Simulation summary

Compound	Symmetry	Theory	Result
potassium iron palladium chloride (KFe₂PdCl₈)	C2/m, #12	r2SCAN+U+rVV10	hole mass (along b) 1.3 m_e
calcium zinc phosphide (CaZnP)	C2/m, #12	r2SCAN	hole mass (at 15° from [10−1]) 0.40 m_e; hole mass (along b) 0.92 m_e; hole mass (at 8° from [101]) 3.0 m_e
cesium rubidium manganese oxide (Cs₂RbMnO₄)	Imm2, #44	r2SCAN+U	hole mass (along a) 5.1 m_e; hole mass (along c) 16 m_e; hole mass (along b) 22 m_e
cesium strontium iron bromide (CsSrFe₂Br₈)	P1̄, #2	r2SCAN+U+rVV10	hole mass (at 3° from a) 16 m_e
cesium lithium silver selenide (Cs₂LiAgSe₂)	Ibam, #72	r2SCAN+rVV10	hole mass (along c) 0.66 m_e; hole mass (along a) 1.0 m_e; hole mass (along b) 6.0 m_e
SrAu2GeSe2S2	C2	r2SCAN+rVV10	hole mass (at 4° from the normal to the bc plane) 0.34 m_e; hole mass (along b) 0.50 m_e; hole mass (at 4° from c) 1.9 m_e
potassium praseodymium holmium oxide (K₃Pr₂HoO₆)	C2/m, #12	r2SCAN	hole mass (at 7° from a) 3.0 m_e; hole mass (along b) 3.8 m_e; hole mass (at 7° from the normal to the ab plane) 14 m_e
CdBrCl	P3m1, #156	r2SCAN+rVV10	hole mass (in the ab plane) 1.3 m_e; hole mass (along c) 11 m_e
CsGdTeSe	P6₃mc, #186	r2SCAN+rVV10	hole mass (in the ab plane) 0.58 m_e
francium palladium fluoride (Fr₂PdF₄)	P4/mmm, #123	r2SCAN	hole mass (along c) 1.0 m_e
C12H10Cl2N2O6	P-1	r2SCAN+rVV10	hole mass (at 5° from [110]) 1.7 m_e; hole mass (at 12° from [1−1−1]) 9.9 m_e; hole mass (at 24° from c) 21 m_e
thallium copper mercury bromide (Tl₂CuHgBr₆)	C2/m, #12	r2SCAN+rVV10	hole mass (along c) 1.9 m_e; hole mass (along b) 3.3 m_e; hole mass (normal to the bc plane) 19 m_e
OsBr₂Cl₂	Cmmm, #65	r2SCAN+rVV10	hole mass (along c) 0.52 m_e; hole mass (along a) 5.3 m_e; hole mass (along b) 13 m_e
yttrium copper oxide (YCu₂O₄)	I4₁/a, #88	r2SCAN	hole mass (in the ab plane) 6.9 m_e; hole mass (along c) 3.7 m_e
CsPd2S3	R-3m	r2SCAN+rVV10	hole mass (in the ab plane) 2.3 m_e; hole mass (along c) 12 m_e
AsOF	P2₁, #4	r2SCAN+rVV10	hole mass (along b) 1.2 m_e; hole mass (along a) 2.5 m_e; hole mass (normal to the ab plane) 4.5 m_e
rubidium cadmium phosphide (RbCd₄P₃)	R3̄m, #166	r2SCAN+rVV10	hole mass (in the ab plane) 0.34 m_e; hole mass (along c) 1.9 m_e
K₂HfSi₃O₉	P6₃/m, #176	r2SCAN	hole mass (in the ab plane) 8.4 m_e; hole mass (along c) 4.0 m_e
calcium scandium gallium sulfide (CaScGaS₄)	Imma, #74	r2SCAN	hole mass (along a) 0.37 m_e; hole mass (along c) 1.1 m_e; hole mass (along b) 3.5 m_e
cesium beryllium actinium fluoride (CsBe₂AcF₈)	R3̄, #148	r2SCAN	hole mass (in the ab plane) 7.5 m_e; hole mass (along c) 10 m_e
(NH4)2Se2	Amm2	r2SCAN+rVV10	hole mass (along a) 0.62 m_e; hole mass (along c) 5.8 m_e; hole mass (along b) 8.0 m_e
lanthanum yttrium indium telluride (LaY₂In₃Te₆)	C2/m, #12	r2SCAN+rVV10	hole mass (normal to the ab plane) 0.15 m_e; hole mass (along a) 0.21 m_e; hole mass (along b) 0.21 m_e
krausite (KFe(SO₄)₂·H₂O)	-	r2SCAN+U	hole mass (along b) 14 m_e; hole mass (along [101]) 20 m_e
SrBiCoRuO6	Pc	r2SCAN+U	hole mass (at 2° from a) 2.1 m_e; hole mass (along b) 4.0 m_e; hole mass (at 2° from the normal to the ab plane) 14 m_e